| crystal | space group | system | functional | result |
|---|---|---|---|---|
| Cd2MgZn7Te10 | Pm | - | SevenNet-l3i5 (machine-learned potential) | bulk modulus K 40 GPa |
| Bi3SbS2Te4 | Cm | (010) surface, 8.5 Å film | PBEsol | ionization potential (IP) 4.62 eV |
| orthorhombic Ag3Sb | Pmm2, #25 | Zn_{Ag} (site 3 of 3), sublattice concentration 1/24 | PBEsol | mean density of states in a window of roughly ±0.4 eV centred on E_F 0.259 states/eV per atom |
| trigonal MoSe4Te4W3 | P3m1, #156 | Br_{Se} (site 3 of 4), sublattice concentration 1/12 | PBE+D3(BJ) | substitution energy E_sub 1.37 eV |
| CoCu2 | I4/mmm | (001) surface, 22.0 Å film | PBE | magnetic moment per atom 0.53 μB/atom |
| hexagonal Cr3SeTe2 | P-6m2, #187 | (11-20) facet, film thickness 7.6 Å | PBEsol | magnetic moment per atom 1.98 μB/atom |
| tetragonal CMo2NTi2 | I-4m2, #119 | neutral V_{N}, supercell of 30 atoms | PBEsol | mean outward displacement of first-shell atoms from the defect site -0.015 Å; greatest distance moved by any host atom 0.053 Å |
| HfSnGe2O8 | P2/m | - | LDA | calculated band-gap energy 1.12 eV |